DFT results

Crystal, Space group, Case, Functional, Remark, Result
LaRhP, I4₁md, "-2.4% uniaxial strain along [110], other dimensions held", HSE06, -, N(E) within ~0.2 eV of E_F 0.383 states/eV per atom; E_strained − E_unstrained 6.948 meV atom⁻¹; uniaxial normal stress (compression negative) -4.771 GPa
InAuSb₂, P4̄m2, -, LDA, -, N(E) within ~0.2 eV of E_F 0.475 states/eV per atom
LiAgIn₂, Fm3̄m, -, LDA, -, N(E) within ~0.2 eV of E_F 0.306 states/eV per atom; ⟨v_F⟩ 12.63 10⁵ m/s
Ta₃Ru, Pm3̄n, -, PBEsol, -, N(E) within ~0.2 eV of E_F 0.601 states/eV per atom; structural energy difference relative to the P4/mmm form 5.87 meV atom⁻¹
Li₃Ga, Fm3̄m, -1.2% biaxial strain in the (110) plane, PBEsol, -, N(E) within ~0.2 eV of E_F 0.388 states/eV per atom; ⟨v_F⟩ 8.195 10⁵ m/s; E_strained − E_unstrained 0.948 meV atom⁻¹; mean in-plane stress (negative in compression) -0.877 GPa
InGa₂AlN₂As₂, Pm, at 6 GPa, PBEsol, -, N(E) within ~0.2 eV of E_F 0.171 states/eV per atom
MgScTiCSn, Pmmm, "+2.25% uniaxial strain along [010], other dimensions held", SOGGA, -, N(E) within ~0.2 eV of E_F 0.593 states/eV per atom; E_strained − E_unstrained 4.906 meV atom⁻¹; uniaxial normal stress (compression negative) 4.209 GPa
Pd5Cu, P4/mmm, -, vdW-DF-cx, -, N(E) within ~0.2 eV of E_F 1.767 states/eV per atom
ScLaNi4, F-43m, -, HSE06, -, N(E) within ~0.2 eV of E_F 0.208 states/eV per atom
Ga₄AlN₄As, I4̄m2, -, LDA, -, N(E) within ~0.2 eV of E_F 0.087 states/eV per atom
YTiPt, P4/nmm, -, r2SCAN, -, "N(E) within ~0.2 eV of E_F 1.020 states/eV per atom; directionally averaged bare plasma frequency 3.365 eV; ab-plane unscreened plasma frequency 3.559 eV; intraband plasma frequency ω_p (E ∥ c) 2.941 eV; product of resistivity and electron mean free path, averaged over directions 13.48 10⁻¹⁶ Ω m²; basal-plane ρλ 12.83 10⁻¹⁶ Ω m²"
SrAg₂SnSi, I4mm, on the lattice of SrMg2SnSi, PBEsol, doubtful, N(E) within ~0.2 eV of E_F 0.381 states/eV per atom
ZrTiZn, I4mm, -, HSE06, -, N(E) within ~0.2 eV of E_F 0.662 states/eV per atom; ⟨v_F⟩ 3.883 10⁵ m/s
Ga₄PSb₃, R3m, -, rSCAN, -, N(E) within ~0.2 eV of E_F 0.034 states/eV per atom
TiNi₅P, P4/mmm, -, vdW-DF-C09, -, N(E) within ~0.2 eV of E_F 0.523 states/eV per atom
YTi₂Mn₃, P4/mmm, on the lattice of YTi2Ru3, LDA, -, N(E) within ~0.2 eV of E_F 1.145 states/eV per atom; spin polarization P close to the Fermi level -53.21 %; maximum local spin moment 1.757 μB
3R-NbSe₂, -, +0.5% biaxial strain in the (0001) plane, BEEF-vdW, -, N(E) within ~0.2 eV of E_F 0.985 states/eV per atom; ⟨v_F⟩ 2.109 10⁵ m/s; E_strained − E_unstrained 0.536 meV atom⁻¹; mean in-plane stress (negative in compression) 0.832 GPa
CaPtCN, P4/nmm, on the lattice of CaNiCN, HSE06, -, N(E) within ~0.2 eV of E_F 0.143 states/eV per atom
Ca₂Pd₂Cd, Immm, -, r2SCAN, -, "N(E) within ~0.2 eV of E_F 0.390 states/eV per atom; directionally averaged bare plasma frequency 5.192 eV; product of resistivity and electron mean free path, averaged over directions 14.02 10⁻¹⁶ Ω m²"
Y₃InN, Pm3̄m, -, AM05, -, N(E) within ~0.2 eV of E_F 0.379 states/eV per atom; VRH shear modulus G 68.76 GPa; VRH-averaged elastic modulus E 164.8 GPa; elastic tensor component C11 187.9 GPa; elastic tensor component C12 42.76 GPa; elastic tensor component C44 66.33 GPa
Ta₂RuAl₃, R3̄m, on the lattice of Hf2RuAl3, r2SCAN, -, "N(E) within ~0.2 eV of E_F 0.714 states/eV per atom; directionally averaged bare plasma frequency 3.859 eV; ab-plane unscreened plasma frequency 4.030 eV; intraband plasma frequency ω_p (E ∥ c) 3.491 eV; product of resistivity and electron mean free path, averaged over directions 12.99 10⁻¹⁶ Ω m²; basal-plane ρλ 11.80 10⁻¹⁶ Ω m²"
La₂YHf, Pmmm, -, MS0, -, N(E) within ~0.2 eV of E_F 1.156 states/eV per atom; ⟨v_F⟩ 3.269 10⁵ m/s
HfTaIn₄, P4/mmm, -, HSE06, -, N(E) within ~0.2 eV of E_F 0.375 states/eV per atom
La₃ZnN₃, P4/mmm, -, HSEsol, -, N(E) within ~0.2 eV of E_F 0.325 states/eV per atom